First-principles data

Compound & Space group & System & Method & Remark & A(¹²¹Sb) principal value (smallest in magnitude) [MHz] & ¹²¹Sb principal hyperfine coupling constant of intermediate magnitude [MHz] & Antimony-121 hyperfine interaction principal value of greatest magnitude [MHz] \\
\hline
beta-Si3N4 & P63/m & Sb on N's site, charge -1, spin 1/2, on the N site with 3 Si at a mean 1.74 Å, about Cs symmetry, nucleus: Sb with 3 Si at 2.36 to 2.39 Å, part of the defect, 2.36 Å from the atom with the most spin & HSE06 & this charge is never the stable one; the isotropic part lacks core polarization & -27.0 & -28.1 & -36.8 \\